Computed values

MACE-MPA-0+D3(BJ) (machine-learned potential) predicts that AgNCO (space group Cmcm) (+2% biaxial strain in the (100) plane, other dimensions held) has an energy relative to the unstrained structure of 3.677 meV atom⁻¹ and an average in-plane normal stress (+ tensile, − compressive) of 1.821 GPa.
DFT (r2SCAN) gives kesterite Cu₂ZnSnSe₄ (-3% uniaxial strain along [001]) an energy relative to the unstrained structure of 2.893 meV atom⁻¹ and a uniaxial stress (tension positive) of -1.294 GPa.
PET-OMAD-S (machine-learned potential) predicts that double perovskite Ba₂ScSbO₆ (+1.5% biaxial strain in the (001) plane) has an energy relative to the unstrained structure of 5.372 meV atom⁻¹ and an average in-plane normal stress (+ tensile, − compressive) of 4.049 GPa.
EAM (force field) gives Pt₂Au₃ (space group R3̄m) (+2% biaxial strain in the (0001) plane, other dimensions held) an energy relative to the unstrained structure of 13.31 meV atom⁻¹ and an average in-plane normal stress (+ tensile, − compressive) of 5.632 GPa.
MACE-MPA-0 (machine-learned potential) gives SnGeSTe (space group R3m) (+2.4% biaxial strain in the (0001) plane, other dimensions held) an energy relative to the unstrained structure of 8.636 meV atom⁻¹ and an average in-plane normal stress (+ tensile, − compressive) of 2.008 GPa.
PET-OMAD-S (machine-learned potential) gives ordered Ga₀.₇₅Al₀.₂₅P₀.₅Sb₀.₅ (space group R3m) (-2.4% uniaxial strain along [11-20]) an energy relative to the unstrained structure of 3.401 meV atom⁻¹ and a uniaxial stress (tension positive) of -1.900 GPa.
DFT (r2SCAN) gives chalcopyrite CuBSe₂ (space group I4̄2d) (-3% uniaxial strain along [001]) an energy relative to the unstrained structure of 4.065 meV atom⁻¹ and a uniaxial stress (tension positive) of -2.464 GPa.
DFT (PBEsol) predicts that Pb2SeTe (space group R-3m) (+3% biaxial strain in the (0001) plane, other dimensions held) has an energy relative to the unstrained structure of 17.62 meV atom⁻¹ and an average in-plane normal stress (+ tensile, − compressive) of 2.863 GPa.
DFT (PBEsol) gives chalcopyrite CdGeP₂ (space group I4̄2d) (-1.5% uniaxial strain along [001], other dimensions held) an energy relative to the unstrained structure of 1.561 meV atom⁻¹ and a uniaxial stress (tension positive) of -1.516 GPa.
DFT (PBEsol) gives SnSi3 (space group R-3m) (-3% biaxial strain in the (0001) plane) an energy relative to the unstrained structure of 21.00 meV atom⁻¹ and an average in-plane normal stress (+ tensile, − compressive) of -4.982 GPa.
r2SCAN+SOC predicts that Sr₂OIBr (space group Ima2) (-0.75% biaxial strain in the (100) plane) has an energy relative to the unstrained structure of 0.457 meV atom⁻¹ and an average in-plane normal stress (+ tensile, − compressive) of -0.334 GPa.
AM05 predicts that SrMg2N2 (space group P-3m1) (+2% biaxial strain in the (0001) plane, other dimensions held) has an energy relative to the unstrained structure of 7.924 meV atom⁻¹ and an average in-plane normal stress (+ tensile, − compressive) of 4.406 GPa.